Within harmonic transition-state theory on r2SCAN+rVV10//rev-vdW-DF2, the reaction Ru(EtCp)* + H* → Ru* + EtCpH* on Ru(10-15) (EtCpH: 1-ethylcyclopentadiene) (remark: the same calculation in rev-vdW-DF2 missed its lab check on barriers; an adsorbate's ring lies on the surface, and has nearly left its metal; the saddle is only one stage's, and another may be higher; DFT didn't follow the whole path) is found to have a log10(kf/s⁻¹) at 200 °C, per site at unit coverages of -7.4, a log10(kf/s⁻¹) at 300 °C, per site at unit coverages of -3.7 and a log10(kf/s⁻¹) at 400 °C, per site at unit coverages of -1.1. Within harmonic transition-state theory on rev-vdW-DF2, H abstraction from adsorbed SiHOC(CF3)(CHC(CF3)(O)), giving SiOC(CF3)(CHC(CF3)(O))* + H*, on Rh(100) (remark: this method missed its lab check on barriers; further bonds break past the saddle) is found to have a log10 of the forward rate constant in s⁻¹ at 200 °C of 7.9, a log10 of the forward rate constant in s⁻¹ at 300 °C of 8.9, a log10 of the forward rate constant in s⁻¹ at 400 °C of 9.5 and a log10 of the site-normalized backward rate constant in s⁻¹ at unit coverages, 300 °C of 6.0. the reaction Ir(EtCp)(cod)* → Ir(EtCp)* + cod* on Ir(211) precovered with 7.7 O per nm² (1.82 nm² cell, cod: 1,5-cyclooctadiene) was studied in harmonic transition-state theory on optB88-vdW//rev-vdW-DF2 (remark: the same calculation in rev-vdW-DF2 missed its lab check on clean surfaces' barriers; may be too fast, as any rise to the separated fragments isn't counted), where its log10 of the forward rate constant in s⁻¹ at 200 °C equals 1.4, its log10 of the forward rate constant in s⁻¹ at 300 °C equals 3.6 and its log10 of the forward rate constant in s⁻¹ at 400 °C equals 5.2. Within harmonic transition-state theory on rev-vdW-DF2, the splitting of surface-bound HI into hydrogen and iodine adatoms on the (110) face of molybdenum precovered with 8.9 chlorine atoms per square nanometer (supercell area of 1.12 nm²) (remark: this method missed its lab check on clean surfaces' barriers; the layer rearranges into a higher form than its reference, and a lower one may exist; the barrier may be too low, as DFT didn't follow the whole path) is found to have a log10 of the forward rate constant in s⁻¹ at 200 °C of 7.1, a log10 of the forward rate constant in s⁻¹ at 300 °C of 7.9, a log10 of the forward rate constant in s⁻¹ at 400 °C of 8.5, a log10 of the site-normalized backward rate constant in s⁻¹ at unit coverages, 300 °C of 3.4 and a log₁₀ of the reaction probability per gas-surface collision at 300 °C, without blocking by the layer of -4.7. Within harmonic transition-state theory on RPBE//rev-vdW-DF2, the reaction Al(C2H5)* → Al* + C2H5* on Al/Cu-terminated θ-CuAl2(101) is found to have a log10 of the forward rate constant in s⁻¹ at 200 °C of 2.2, a log10 of the forward rate constant in s⁻¹ at 300 °C of 4.0, a log10 of the forward rate constant in s⁻¹ at 400 °C of 5.2 and a log10 of the site-normalized backward rate constant in s⁻¹ at unit coverages, 300 °C of 6.1. CH3NH2* → CH3NH* + H* on Pt(111) was studied in harmonic transition-state theory on r2SCAN+rVV10//rev-vdW-DF2 (remark: the same calculation in rev-vdW-DF2 missed its lab check on barriers), where its log10 of the forward rate constant in s⁻¹ at 200 °C equals 0.7, its log10 of the forward rate constant in s⁻¹ at 300 °C equals 2.9, its log10 of the forward rate constant in s⁻¹ at 400 °C equals 4.5, its log10 of the site-normalized backward rate constant in s⁻¹ at unit coverages, 300 °C equals 5.8 and its base-10 logarithm of the reactive sticking coefficient at 300 °C equals -0.4. Within harmonic transition-state theory on RPBE//rev-vdW-DF2, the reaction Al(CH3CH(CH2)CH3)Cl* → Al(CH3CH(CH2)CH3)* + Cl* on Al-terminated NiAl(100) is found to have a log10 of the forward rate constant in s⁻¹ at 200 °C of 11.9, a log10 of the forward rate constant in s⁻¹ at 300 °C of 12.0, a log10 of the forward rate constant in s⁻¹ at 400 °C of 12.1 and a log10 of the site-normalized backward rate constant in s⁻¹ at unit coverages, 300 °C of 6.3.